am-InGaZnO<sub>4</sub>, O atom (bonded to 1 In and 3 Zn; 3.37 Å from the defect) at an O vacancy (charge 0; the missing O was bonded to 1 In, 1 Ga and 2 Zn; nearest metals Ga at 1.5 Å, Zn at 1.7 Å, In at 2.3 Å, Zn at 2.6 Å and Zn at 3.3 Å) / DFT-r2SCAN (remark: not checked against measurements; a learned potential made the glass; with the core hole its sign may differ) / initial-state contribution to the O 1s binding energy shift from the average over O atoms in the defect-free film: -0.28 eV / initial-state chemical shift of the O 1s XPS binding energy from the same atom's defect-free value: 0.19 eV